{"formula": "rubidium platinum oxide (Rb4PtO4)", "sg": "I4/m, no. 87", "xc": "DFT-r2SCAN", "volume [Å³/atom]": 20.7}
{"formula": "Y2ScPdGa3Ge2", "sg": "Amm2", "xc": "DFT-r2SCAN", "unscreened plasma energy of free electrons [eV]": 3.27, "least unscreened plasma energy over polarisations [eV]": 3.08, "lowest plasmon [eV]": 14.79, "sunlight absorbed by an opaque piece [%]": 46, "daylight through a 10 nm film [%]": 21, "width of hyperbolic range [eV]": 0.00}
{"formula": "Sc-Ni-In compound ScNi2In2", "sg": "P4/nmm, no. 129", "xc": "DFT-r2SCAN", "field gradient Vzz (Sc) [×10²¹ V/m²]": 3.29, "field gradient's asymmetry (Sc)": 0.00, "quadrupole coupling size (Sc) [MHz]": 17.5, "highest NQR line (Sc) [MHz]": 3.75}
{"formula": "Fr2SnPoS2", "sg": "C2/m, no. 12", "xc": "r2SCAN+rVV10", "electrons per atom (filled shells, Sn 5s)": 1.3, "band centre from the valence band top (filled shells, Sn 5s) [eV]": -7.96, "electrons per atom (filled shells, Sn 5p)": 2.1, "electrons per atom (filled shells, Po 6p)": 4.7, "band centre from the valence band top (filled shells, Po 6p) [eV]": -0.99, "electrons per atom (filled shells, S 3p)": 4.9}
{"formula": "rubidium lead plutonium selenide (Rb2PbPuSe4)", "sg": "P2/m, no. 10", "xc": "DFT-HSE06", "theoretical band gap [eV]": 0.75}
{"formula": "lithium indium tungsten oxide (LiInW2O8)", "sg": "C2/c, no. 15", "xc": "DFT-r2SCAN", "shear modulus [GPa]": 51.9, "Young's modulus [GPa]": 133, "Poisson ratio": 0.28, "density [g/cm³]": 7.41, "hydrostatic bulk modulus [GPa]": 98.5, "universal anisotropy index": 0.70, "expt.": "density 7.42 g/cm³ (X-ray density, X-ray diffraction)"}
{"formula": "Sc-Pd-Ag compound Sc10PdAg3", "sg": "P63/mmc, no. 194", "xc": "DFT-r2SCAN", "plasma frequency [eV]": 1.40, "rms Fermi velocity [×10⁵ m/s]": 1.86, "resistivity times mean free path [×10⁻¹⁶ Ω m²]": 49.6, "lowest plasma frequency [eV]": 0.83, "highest plasma frequency [eV]": 2.12, "resistivity times mean free path along best axis [×10⁻¹⁶ Ω m²]": 22.3}
{"formula": "ordered La3SbTe0.5Se1.5", "sg": "C2/m, no. 12", "xc": "r2SCAN+rVV10", "mean Bader basin volume (La) [Å³]": 24.1, "mean Bader basin volume (Sb) [Å³]": 42.8, "mean Bader basin volume (Te) [Å³]": 41.8, "mean Bader basin volume (Se) [Å³]": 34.1}
{"formula": "bismuth iron gallium oxide (Bi2Fe2Ga2O9)", "sg": "Pbam, no. 55", "xc": "r2SCAN+U", "sizes of spin moments (with spin-orbit coupling, Fe) [μB]": 3.98}
{"formula": "BaCaCu2As2", "sg": "P-3m1", "xc": "DFT-r2SCAN", "energy of formation [eV/atom]": -0.92}
{"formula": "CuTe2Se2", "sg": "C2/c, no. 15", "xc": "r2SCAN+rVV10", "plasma frequency [eV]": 3.29, "rms Fermi velocity [×10⁵ m/s]": 5.36, "resistivity times mean free path [×10⁻¹⁶ Ω m²]": 26.9, "lowest plasma frequency [eV]": 2.00, "highest plasma frequency [eV]": 4.76, "resistivity times mean free path along best axis [×10⁻¹⁶ Ω m²]": 15.2}
{"formula": "C22H30MnN12O8", "sg": "P-1, no. 2", "xc": "r2SCAN+rVV10", "electrons per atom (filled shells, N 2p)": 3.0, "band centre from the valence band top (filled shells, N 2p) [eV]": -5.58, "electrons per atom (filled shells, H 1s)": 0.5, "band centre from the valence band top (filled shells, H 1s) [eV]": -7.11}